First-principles data

When a (010) slab of Ru-Cu-Al compound Ru3CuAl6 [Amm2] (4.3 Å thick layer) is calculated with HSE, the work function φ is 4.6 eV.
We ran r2SCAN+D3(BJ) on selenium-site arsenic (As_Se) (site 1 of 2) in BPSe4 [P222] (1 in every 32 substituted) and found that its calculated max. energy gap near EF is 0.860 eV and its calculated E_LUMO − E_HOMO is 0.355 eV.
When NaLi3Ca4Tl4Sn4 [P-43m] is calculated with r2SCAN+D3(BJ)-ATM (remark: doubtful: the gap is so narrow that the bands may be crossed or inverted), the calculated band gap is 0.1 eV.
When the Hf-Zn-Ga-Al compound Hf4Zn5GaAl6 [Cm] (dopants close together) is calculated with SOGGA (remark: doubtful: the average over energy may be far from the value at the Fermi level itself, and can even change the other way), the electronic DOS in a window of about ±0.4 eV centered on the Fermi energy is 0.277 states/eV per atom.